{"compound": "rock-salt CaO with 4 Ba for Ca in 16 formula units", "system": "one quasi-random cell, stress-free, space group P1, pseudocubic axes a ≤ b ≤ c, single domain at 0 K and fixed strain", "method": "DFT (LDA)", "remark": "not checked against measurements", "relative permittivity ε_r in the a direction from the D–E chord between ±1 MV/cm": 23.7, "induced polarization along the a axis at 1 MV/cm for the stiffer field polarity [μC/cm2]": 2.00, "W_st (1 MV/cm, E ∥ a, stiffer sense) [J/cm³]": 0.99, "polarization change ΔP along a under 1 MV/cm applied in the dielectrically softer sense [μC/cm2]": 2.03, "energy stored per unit volume at 1 MV/cm along a, in the more easily polarised sense [J/cm³]": 1.01}
{"compound": "H-covered InN(000-1)", "system": "reaction GaCl(g) + H* → GaHCl* (insertion in a surface bond) at a surface N atom, H on three top atoms in four, 1.30 nm² cell", "method": "r2SCAN+rVV10", "Ga-N bond length of the newly formed bond in the product [Å]": 2.04, "Ga-H bond length of the newly formed bond in the product [Å]": 1.56}
{"compound": "amorphous In-Ga-Zn oxide (In:Ga:Zn = 3:1:2)", "system": "O atom (bonded to 1 In and 2 Zn; 1.46 Å from the defect) at interstitial H (charge -1; as a hydroxyl; nearest metals Ga at 2.3 Å, Zn at 2.5 Å, In at 2.6 Å, In at 2.8 Å and Zn at 2.8 Å)", "method": "HSE06 on r2SCAN geometries", "remark": "such values missed their lab check; a learned potential made the glass; it may ionize in a larger cell; metals trap two of the electrons, and in HSE06 such forms are almost never as stable as charge +1", "C_Q(¹⁷O) [MHz]": 3.02}
{"compound": "pristine (001) facet of C54-type TiSi2", "system": "surface Si atom (bonded to Si and Ti, and to N and Co of the adsorbate; 0.3 Å above the adsorbate-free surface's top heavy atom) beside reacted Co(CO)3(NO) (split into C3CoO3 (on Si and Ti), N (on Si and Ti) and O (on Si and Ti)), surface coverage 0.64 nm⁻²", "method": "r2SCAN on r2SCAN+rVV10 geometries", "remark": "the thin slab distorts; the surface is metastable, as it has a lower form; other products may be lower", "initial-state Bader charge of Si (no core hole) [e]": 0.88, "q_Bader(Si) with the core hole (hole charge included) [e]": 0.18}
{"compound": "gallium arsenide", "space_group": "F-43m", "system": "ordered substitutional alloy with Cd occupying 1/8 of the Ga sites, Ga7CdAs8 (F-43m), uncharged cell, pure shear stress on (111) along [11-2], other stresses zero", "method": "RPBE", "remark": "not checked against measurements; earlier instabilities weren't tested", "theoretical shear strength at the first true-stress peak [GPa]": 4.61, "engineering shear strain at peak shear stress [%]": 35, "change in ideal shear strength relative to the pure host [%]": -13.1}
{"compound": "the aqueous cleavage of the Ge-O bond of Ge(GeH3)3-OH (a cluster model of germanium) by F⁻", "system": "3 further explicit waters, etchant at 1 mol/L, associative path", "method": "r2SCAN-D4/SMD//B3LYP-D4", "remark": "this method missed its lab check; in ωB97M-V/SMD it lies below a neighboring minimum, so is no barrier from that side", "ΔG(separated reactants → TS2) for Ge–O bond cleavage with transfer of hydrogen at 25 °C [kJ/mol]": 66.3}
{"compound": "beta-gallium oxide", "system": "S_O-V_Ga associate, Ga site: 4-fold O coordination, mean distance 1.84 Å, O site: 3-fold Ga coordination, mean distance 1.87 Å, net moment 1 μB (q = 0) and 0 μB (q = -1)", "method": "HISS + one-dimensional multiphonon theory with HSE06 coupling", "remark": "the same atoms are lower as another defect; such values missed their lab check badly, and real capture can be far faster", "σ_n (direct multiphonon, 300 K, q = 0) [cm²]": 1e-16}
{"compound": "hydroxylated (-111)-oriented monoclinic HfO2 surface with 2.3 × 10¹⁴ terminal and 2.3 × 10¹⁴ bridging OH per cm²", "system": "band of the bend of OH bonded to two Hf (the 2nd highest in wavenumber of 3 such; one mode per cell) at the reacting site before the step O-H* + O-HfCl3* → (O)2HfCl2* + HCl (earlier: HfCl4 binds at O-H and loses Cl as HCl), 1.3 nm² surface cell", "method": "rev-vdW-DF2", "remark": "such values missed their lab check in r2SCAN+rVV10", "harmonic vibrational wavenumber ν̃ [cm-1]": 936}
{"compound": "gas-phase formation of Ta(CH3CH2O)F4 and HF from TaF5 and CH3CH2OH by protonolysis", "method": "transition-state theory with Eckart tunneling on r2SCAN-D4//ωB97X-D3(BJ)", "remark": "the same calculation in ωB97M-V missed its lab check on rates; overstated, as the saddle lies below the reactants", "base-10 logarithm of the limiting high-pressure rate constant k_∞ in cm³ molecule⁻¹ s⁻¹ at 100 °C": -12.3, "base-10 logarithm of the limiting high-pressure rate constant k_∞ in cm³ molecule⁻¹ s⁻¹ at 200 °C": -12.8, "base-10 logarithm of the limiting high-pressure rate constant k_∞ in cm³ molecule⁻¹ s⁻¹ at 300 °C": -13.1, "base-10 logarithm of the limiting high-pressure rate constant k_∞ in cm³ molecule⁻¹ s⁻¹ at 400 °C": -13.2}
{"compound": "MoBr4_ad on the Si termination of tetragonal MoSi2(112) already bearing Mo adatoms at an areal density of 19.4 nm⁻²", "system": "supercell area of 1.24 nm²", "method": "RPBE//rev-vdW-DF2", "remark": "the same calculation in rev-vdW-DF2 missed its lab check on clean surfaces; a bond is so stretched that an adsorbate may be little more than its pieces; an adsorbed state may be short-lived; it may split as it lands", "binding energy to the surface (negative if bound) [eV]": -5.95}
{"compound": "In-Ga-Zn oxide (amorphous, 2:1:1 metal atomic ratio)", "system": "Zn atom (bonded to 4 O; 3.72 Å from the defect) at an O vacancy holding one H (charge -1; as H on metal; the missing O was bonded to 1 Ga and 2 Zn; nearest metals Zn at 1.6 Å, Ga at 1.6 Å, Zn at 2.6 Å, Zn at 2.7 Å and Zn at 3.4 Å)", "method": "DFT (r2SCAN)", "remark": "such values missed their lab check; a learned potential made the glass; it may ionize in a larger cell; metals trap two of the electrons, and in HSE06 such forms are almost never as stable as charge +1", "⁶⁷Zn NQCC (C_Q) [MHz]": 17.6, "quadrupolar asymmetry": 0.55}
{"compound": "monoclinic ZrO2", "space_group": "P21/c", "system": "Ag on Zr's site", "method": "DD-RSH-CAM", "off-center distance of the Ag dopant, charge state +1 [Å]": 0.64}